{"formula": "Sc₂SbSe", "sg": "R3̄m", "case": "(112̄0) surface plane, film thickness 9.9 Å", "xc": "DFT (LDA)", "work function φ [eV]": 3.9}
{"formula": "FeF2", "sg": "C2/m", "case": "(100) surface, 7.7 Å film", "xc": "HSE03", "remark": "not the ground state", "ionisation energy [eV]": 7.0}
{"formula": "Sn₅Ge₈Si", "sg": "Imm2", "case": "P incorporated on the Ge sublattice (site 6 of 8), on 1 of 16 sublattice sites", "xc": "SG4", "D(E) averaged from about 0.4 eV below to about 0.4 eV above EF [states/eV per atom]": 0.157}
{"formula": "RuIr₂Co", "sg": "I4̄m2", "case": "Ag incorporated on the Ir sublattice (site 1 of 2), on 1 of 16 sublattice sites", "xc": "mBEEF", "remark": "doubtful: it includes the strain energy of another functional's geometry", "ΔE_sub [eV]": 0.3}
{"formula": "SrPdAg₄", "sg": "F4̄3m", "xc": "mBEEF", "remark": "doubtful: the average over energy may be far from the value at the Fermi level itself, and can even change the other way", "D(E) averaged from about 0.4 eV below to about 0.4 eV above EF [states/eV per atom]": 0.287}
{"formula": "Mn₂PtGe", "sg": "P4/mmm", "case": "Zn incorporated on the Ge sublattice, on 1 of 8 sublattice sites", "xc": "r²SCAN+rVV10", "D(E) averaged from about 0.4 eV below to about 0.4 eV above EF [states/eV per atom]": 0.526, "spin polarization near EF [%]": -4.02, "maximum local spin moment [μ_B]": 3.951}
{"formula": "Zn₃Si₃WO₁₂", "sg": "R3", "case": "Ga incorporated on the Zn sublattice, on 1 of 6 sublattice sites", "xc": "OFR2", "net spin magnetisation per cell [μ_B]": 1, "maximum local spin moment [μ_B]": 0.678}
{"formula": "MnFe₂Ni₃", "sg": "Amm2", "case": "(110) surface plane, film thickness 4.9 Å", "xc": "DFT-HSE06", "net magnetization [μB per atom]": 2.2}
{"formula": "CsCuSe", "sg": "Cmcm", "case": "(100) surface plane, film thickness 5.4 Å", "xc": "mBEEF", "ionisation energy [eV]": 2.3}
{"formula": "LaPdAuAg", "sg": "R3m", "xc": "r²SCAN+SOC", "D(E) averaged from about 0.2 eV below to about 0.2 eV above EF [states/eV per atom]": 0.385, "average Fermi velocity [10⁵ m/s]": 5.602}
{"formula": "Sr₃Cu₂Fe₂As₄", "sg": "P3̄m1", "xc": "DFT-HSE06", "D(E) averaged from about 0.4 eV below to about 0.4 eV above EF [states/eV per atom]": 0.128, "spin polarization near EF [%]": -46.84, "maximum local spin moment [μ_B]": 3.590}
{"formula": "Hf₂Zr₄CN₅", "sg": "Pmmm", "case": "S incorporated on the N sublattice (site 1 of 3), on 1 of 20 sublattice sites", "xc": "DFT-PBEsol", "D(E) averaged from about 0.4 eV below to about 0.4 eV above EF [states/eV per atom]": 0.315}